DFT results

| Crystal | Space group | System | Functional | Remark | Result |
|---|---|---|---|---|---|
| Mn₂FeCo | Amm2, no. 38 | -1% biaxial strain in the (001) plane | r²SCAN | - | N(E) within ~0.2 eV of EF 1.239 states/eV per atom; E(ε) − E(0) 3.825 meV per atom; mean in-plane stress (negative in compression) -6.005 GPa |
| Sc₂FeGa₄Ge₂ | I4/mmm, no. 139 | - | HSE06 | - | N(E) within ~0.2 eV of EF 0.305 states/eV per atom |
| Sc2C | P-3m1 | - | MS2 | - | N(E) within ~0.2 eV of EF 0.752 states/eV per atom; ⟨vF⟩ 2.217 10⁵ m/s |
| In₂BAs₃ | I4/mmm, no. 139 | - | LDA | doubtful | N(E) within ~0.2 eV of EF 0.532 states/eV per atom |
| InBiS₂ | R3̄m, no. 166 | +0.8% biaxial strain in the (0001) plane | r²SCAN | - | N(E) within ~0.2 eV of EF 0.136 states/eV per atom; E(ε) − E(0) 1.161 meV per atom; mean in-plane stress (negative in compression) 0.942 GPa |
| Dy₂CuGa | P4/mmm, no. 123 | -2.25% uniaxial strain along [001] | HISS | not the ground state | N(E) within ~0.2 eV of EF 0.460 states/eV per atom; spin polarization near the Fermi level 5.49 %; largest single-site spin moment (m_max) 5.074 μ_B |
| CoNiGe₂Si₂ | R3m, no. 160 | at 2.5 GPa | r²SCAN | - | N(E) within ~0.2 eV of EF 0.186 states/eV per atom |
| Nb5CrMn4 | P4/mmm | - | PBEsol | - | N(E) within ~0.2 eV of EF 0.625 states/eV per atom; spin polarization near the Fermi level -7.55 %; largest single-site spin moment (m_max) 0.224 μ_B |
| TiMoFe₂As₄ | Pm, no. 6 | - | PBEsol | - | N(E) within ~0.2 eV of EF 0.812 states/eV per atom; spin polarization near the Fermi level -8.30 %; largest single-site spin moment (m_max) 1.900 μ_B |
| Ta₅WTi₄ | P4/mmm, no. 123 | at 3 GPa | r²SCAN | - | N(E) within ~0.2 eV of EF 1.683 states/eV per atom |
| Ni₂Al₃ | I4/mmm, no. 139 | -2.4% uniaxial strain along [100] | r²SCAN | - | N(E) within ~0.2 eV of EF 0.246 states/eV per atom; E(ε) − E(0) 1.409 meV per atom; tension-positive uniaxial stress -1.534 GPa |
| EuAu | Cmcm, no. 63 | +0.8% biaxial strain in the (001) plane | r²SCAN | - | N(E) within ~0.2 eV of EF 1.181 states/eV per atom; ⟨vF⟩ 2.631 10⁵ m/s; spin polarization near the Fermi level 57.09 %; largest single-site spin moment (m_max) 6.562 μ_B; E(ε) − E(0) 0.435 meV per atom; mean in-plane stress (negative in compression) 0.474 GPa |
| MnAl₆Sn₂ | P6̄2m, no. 189 | - | HSE06 | - | N(E) within ~0.2 eV of EF 0.273 states/eV per atom; spin polarization near the Fermi level -3.92 %; largest single-site spin moment (m_max) 2.232 μ_B |
| Y₂Ni₄InSi₃ | P4̄m2, no. 115 | - | LAK | - | N(E) within ~0.2 eV of EF 0.552 states/eV per atom |
| CdO | Fm-3m | +1.6% biaxial strain in the (001) plane, other dimensions held | LDA | - | N(E) within ~0.2 eV of EF 0.248 states/eV per atom; ⟨vF⟩ 2.234 10⁵ m/s; E(ε) − E(0) 7.061 meV per atom; mean in-plane stress (negative in compression) 5.354 GPa |
| Hf₄RuN₄ | I4/m, no. 87 | - | PBEsol | - | N(E) within ~0.2 eV of EF 0.435 states/eV per atom |
| Hg₂ZnSb₂ | P3m1, no. 156 | +1% biaxial strain in the (0001) plane, other dimensions held | PBEsol | - | N(E) within ~0.2 eV of EF 0.401 states/eV per atom; E(ε) − E(0) 1.731 meV per atom; mean in-plane stress (negative in compression) 1.145 GPa |
| Co₂LiSi | Fm3̄m, no. 225 | - | PBEsol+SOC | - | N(E) within ~0.2 eV of EF 0.602 states/eV per atom |
| FeCo₄Pt | F4̄3m, no. 216 | - | LDA | - | N(E) within ~0.2 eV of EF 1.416 states/eV per atom; spin polarization near the Fermi level -76.29 %; largest single-site spin moment (m_max) 2.725 μ_B |
| Cu₂Au₃Ge | Cmmm, no. 65 | - | PBEsol | - | N(E) within ~0.2 eV of EF 0.280 states/eV per atom |
| Sc₄ZnC₂Pb | P6̄m2, no. 187 | - | HSE06 | - | N(E) within ~0.2 eV of EF 0.377 states/eV per atom |
| Ir5Ni | Amm2 | - | r²SCAN | - | N(E) within ~0.2 eV of EF 1.312 states/eV per atom |
| In₂Ga₅ | R3̄m, no. 166 | - | PBEsol | doubtful | N(E) within ~0.2 eV of EF 0.442 states/eV per atom |
| MnNiGa | P6₃/mmc, no. 194 | - | PBEsol | - | N(E) within ~0.2 eV of EF 0.572 states/eV per atom; spin polarization near the Fermi level -30.59 %; largest single-site spin moment (m_max) 2.909 μ_B; MAE (positive for easy axis) -0.024 meV per atom; magnetocrystalline anisotropy energy density (positive for an easy axis) -0.320 MJ/m³; orbital magnetic moment of the most magnetic element 0.007 μ_B |